DFT results

[PET-OMat-S (machine-learned potential)] Zr2NbN3 [Immm], (010) face, 6.8 Å film: surface energy = 1.05 J/m2
[r²SCAN+rVV10] Cu2GeSe3 (copper germanium selenide) [Cc], (010) face, 17.9 Å film (remark: doubtful: it includes the strain energy of another functional's geometry): surface energy = 0.56 J/m2
[PET-OMat-S (machine-learned potential)] CrMnTe2 [P-3m1], (11-20) face, 4.2 Å film: surface energy = 0.24 J/m2
[GGA-PBE] L12 Au3Ni [Pm-3m], (111) face, 9.2 Å film (remark: doubtful: it includes the strain energy of another functional's geometry): surface energy = 0.83 J/m2
[MACE-MPA-0 (machine-learned potential)] C40 tantalum digermanide, (0001) face, 13.6 Å film: surface energy = 1.47 J/m2
[PET-OMat-S (machine-learned potential)] Pd2Ni5 [C2/m], (100) face, 12.5 Å film: surface energy = 1.96 J/m2
[r2SCAN meta-GGA] FeSb2 (iron diantimonide) [Pnnm], (010) face, 6.4 Å film (remark: doubtful): surface energy = 1.06 J/m2
[WC] AlInN2 [R-3m], (11-20) surface, 9.2 Å film (remark: doubtful: it includes the strain energy of another functional's geometry): surface energy = 1.93 J/m2
[PET-OMat-S (machine-learned potential)] NiIrGe [P4/nmm], (001) face, 18.3 Å film: surface energy = 1.56 J/m2
[GGA-PBE] Heusler Co2MnSi, (110) face, 7.9 Å film (remark: doubtful: it includes the strain energy of another functional's geometry): surface energy = 2.15 J/m2
[PET-OMat-S (machine-learned potential)] fcc nickel, (110) face, 3.7 Å film: surface energy = 2.42 J/m2; vs experiment: Ni (fcc, Fm-3m): mean surface energy 2.27 J/m² (value for 0 K)
[PET-MAD-S 1.6 (machine-learned potential)] WVN2 [P-3m1], (10-10) surface, 7.3 Å film: surface energy = 2.38 J/m2
[GGA-PBEsol] Hg5SSe4 [R3m], (11-20) surface, 4.3 Å film: surface energy = 0.16 J/m2
[SevenNet-0 (machine-learned potential)] BiCuSeO [P4/nmm], (100) surface, 5.8 Å film: surface energy = 0.40 J/m2
[SCAN] zinc-blende copper(I) chloride [F-43m], (110) face, 11.5 Å film (remark: doubtful: it includes the strain energy of another functional's geometry): surface energy = 0.02 J/m2
[PBE+D3(BJ)] Li2AgBr3 [C2/m], (010) face, 18.0 Å film (remark: doubtful: it includes the strain energy of another functional's geometry): surface energy = 0.42 J/m2
[Buckingham (force field)] TiO2 [P6222], (11-20) surface, 12.4 Å film: surface energy = 0.92 J/m2; vs experiment: TiO2 (rutile, P42/mnm): mean surface energy 2.2 J/m² (anhydrous surface)
[vdW-DF-cx] MgTe [P63mc], (10-10) surface, 8.0 Å film (remark: doubtful: it includes the strain energy of another functional's geometry): surface energy = 0.49 J/m2
[DFT-LDA] BaCoNiAs2 [I-4m2], (100) face, 7.9 Å film (remark: doubtful: it includes the strain energy of another functional's geometry): surface energy = 1.04 J/m2
[WC] TaNb3 [Fm-3m], (110) surface, 4.7 Å film (remark: doubtful: it includes the strain energy of another functional's geometry): surface energy = 2.44 J/m2
[EAM (force field)] Au3Cu [P4/mmm], (110) face, 6.1 Å film: surface energy = 1.30 J/m2
[GGA-PBEsol] Sb2O3 (antimony trioxide) [Pccn], (001) face, 8.1 Å film: surface energy = 0.78 J/m2
[GGA-PBEsol] w-aluminum nitride, (11-20) face, 6.3 Å film (remark: doubtful: it includes the strain energy of another functional's geometry): surface energy = 2.36 J/m2
[DFT-LDA] HfWO4 [P-1], (100) face, 5.0 Å film (remark: doubtful: it includes the strain energy of another functional's geometry): surface energy = 2.29 J/m2